First-principles data

[RPBE//r2SCAN+rVV10] surface-fluorinated monoclinic ZrO2(-111) (F coverage: 18.0 atoms/nm²), reaction Zr(TMEDA)* + 4 F* → Zr vacancy + ZrF4(TMEDA)(g) (TMEDA = tetramethylethylenediamine) at a top Zr atom (originally bonded to 6 F; already out on the surface, 6.4 Å from its lattice site), with surface reconstruction, 1.33 nm² surface cell (remark: not checked against measurements; the surface has many rebuilt forms, and lower ones may exist; the surface is metastable, as it has a lower form): desorption energy of the etch product = -0.34 eV